[DFT-PBEsol] NbSiC₂ (P-4m2, No. 115): K_0 = 198 GPa